First-principles data

optB88-vdW//rev-vdW-DF2 predicts that D0₂₃-ZrAl3(110) (Al-terminated) with an adlayer of H atoms (cell cross-section 1.47 nm^2) (remark: not checked against measurements; lies above a mixture of thinner and denser layers in rev-vdW-DF2) has an E_f per adsorbate at 10.2 nm⁻² (average, referenced to H2(g)) of -0.14 eV, an E_f per adsorbate at 14.3 nm⁻² (average, referenced to H2(g)) of -0.09 eV and an E_f per adsorbate at 16.3 nm⁻² (average, referenced to H2(g)) of -0.08 eV.